FeIrRuTa [Pmmm, #47]; r²SCAN; mean Bader charge (Ta): 1.49 e; mean Bader charge (Fe): 0.44 e; mean Bader charge (Ru): -0.65 e; mean Bader charge (Ir): -1.29 e
S6UZr2 [P-31m, #162]; r²SCAN+rVV10; electron mass (in the ab plane): 6.3 m_e; electron mass (along c): 34 m_e
CaMnOS [P6_3mc, #186]; r²SCAN; Curie Weiss temperature: -837 K
LiNb3O8 [Cm, #8]; r²SCAN; electron mass (along b): 2.6 m_e; electron mass (along a): 6.2 m_e
Cl3Ni [P312, #149]; r²SCAN+U+rVV10; formation energy: -0.64 eV per atom
C19H13CoNO5 [C2/c, #15]; r²SCAN+rVV10; electrons per atom (filled shells, N 2p): 2.2; band centre from the valence band top (filled shells, N 2p): -7.85 eV; electrons per atom (filled shells, H 1s): 0.7; band centre from the valence band top (filled shells, H 1s): -7.11 eV; electrons per atom (filled shells, Co 3d): 7.2; band centre from the valence band top (filled shells, Co 3d): -1.85 eV
BeF3K [P2_12_12_1, #19]; r²SCAN; energy above hull: 0.0 meV/atom; cohesive energy: 4.84 eV/atom; density: 2.40 g/cm³
AuSnTe4 [P2/m, #10]; r²SCAN+rVV10; mean Bader charge (Au): -0.22 e; mean Bader charge (Sn): 0.74 e; mean Bader charge (Te): -0.13 e
CeSe2Cl2 [C2/m]; r²SCAN+rVV10; electrons per atom (filled shells, Ce 5d): 2.0; electrons per atom (filled shells, Ce 4f): 1.0; band centre from the valence band top (filled shells, Ce 4f): -1.20 eV; electrons per atom (filled shells, Se 4p): 4.1; band centre from the valence band top (filled shells, Se 4p): -2.49 eV; electrons per atom (filled shells, Cl 3p): 5.3
Ac3CuGa2O9 [P-3m1, #164]; r²SCAN shifted to the HSE06 gap; refractive index at long wavelengths: 2.34; electronic permittivity: 5.46; refractive index at 589 nm: 2.64; birefringence at long wavelengths: 0.121; birefringence at 589 nm: 0.324; onset of direct absorption at 1 per μm: 2.36 eV
Pd5Se2Sn [I4/mmm, #139]; r²SCAN+rVV10; elastic constant (C11): 135 GPa; elastic constant (C12): 61.9 GPa; elastic constant (C13): 40.5 GPa; elastic constant (C33): 61.2 GPa; elastic constant (C44): 32.4 GPa; elastic constant (C66): 63.2 GPa
MnN6P2Pa [C2/c, #15]; r²SCAN; magnetic moment: 0.00 μB per atom